Si0.5Ge0.5(100)-(2×1), with one F on each dimer atom, etch step (*Si)GeF3 + *Ge-F → *Si + *Ge + GeF4(g) (GeF4 leaving, with a neighbour's F; once the site has reacted with 2 F2), at the Ge that starts bonded to F at 1.70, F at 1.76, F at 1.76, F at 2.27 and Si at 2.37 Å, whose 2.37 Å bond breaks, 1.22 nm² cell / HSE06-D3(BJ)//r²SCAN+rVV10 (remark: not checked against measurements; may include the relief of strain in an etched pit; one random arrangement of the alloy) / ΔE (adsorbed products, before desorption) 1.07 eV
dissociation of adsorbed CH$_3$CH$_2$OH into adsorbed CH$_2$CH$_2$OH and H on CH$_3$-precovered Ru(0001) (5.9 CH$_3$ per nm²), 1.02 nm² cell / r²SCAN+rVV10//rev-vdW-DF2 (remark: not checked against measurements) / reaction energy with each species adsorbed separately -0.27 eV
β-phase PbF$_2$(111), ligand transfer F* + SiHCl(CH3)2 → Cl* + SiHF(CH3)2, which hands Cl to a top Pb atom (originally bonded to 7 F), 1.35 nm² cell / rev-vdW-DF2//r²SCAN+rVV10 (remark: not checked against measurements; may include a rearrangement of the surface; other bonds change too) / ΔE (separated reactants → separated products) -0.25 eV / E$_{des}$ of the gaseous product 0.60 eV
reaction CNC(CH3)NC* + O* → CNC(CH2)NC* + OH* on the Ni(111) surface / r²SCAN+rVV10//rev-vdW-DF2 (remark: not checked against measurements) / reaction energy with each species adsorbed separately 0.67 eV
Ti(0001) whose terrace holds 0.8 Br atoms per nm², etch step *Ti + *Br → TiBr(g) (the Ti is an adatom, and takes Br from the terrace), 1.19 nm² cell / rev-vdW-DF2//r²SCAN+rVV10 (remark: not checked against measurements; its electronic state is in doubt; r2SCAN+rVV10's magnetism here may be an artefact; the open-shell product is less sure) / reaction energy including product desorption 4.95 eV / E$_{des}$ of the gaseous product 4.94 eV
reaction Zr(N(CH3)2)3(Cp)* → Zr(CH3NCH2)(N(CH3)2)2(Cp)* + H* on Si-terminated ZrSi2(021) (axes c < a < b) / optB88-vdW//rev-vdW-DF2 (remark: this method puts whole depositions too far uphill) / reaction energy with each species adsorbed separately -0.97 eV
amorphous SiOCN (hydrogen content 11 at.%, cell composition Si$_{40}$O$_{40}$N$_{18}$C$_{10}$H$_{14}$), reaction Si-O + H2S → Si-SH + H-O of one molecule with one Si-O bond, lowest found in a search over such bonds / r²SCAN+rVV10 (remark: this method missed its lab check on reaction energies; the glass is a bond-switching model) / overall reaction energy from the free gas molecule and guest-free glass to the product (negative if downhill) -0.25 eV
(100) ScF$_3$ at the fivefold site, ligand transfer F* + HCOOH → HCOO* + HF, which hands HCOO to a top Sc atom (originally bonded to 5 F), 1.62 nm² cell / RPBE//r²SCAN+rVV10 (remark: not checked against measurements; the product has a lower form) / ΔE (separated reactants → separated products) 0.38 eV / E$_{des}$ of the gaseous product 0.79 eV